| Crystal | Case | Method | Remark | Change in ionisation energy from the bare film (from the bulk band edge, mean of both faces) [eV] |
|---|---|---|---|---|
| a free-standing (-101) film of 8 cation layers cut from monoclinic (P21/c) Hf0.5Zr0.5O2 | Hf and Zr in alternate planes, with 5 H2O taken up on each face per 35 Å² cell | r2SCAN+rVV10 | not checked against measurements; some molecules are loosely bound and turn easily; sensitive to the arrangement of H | -0.70 |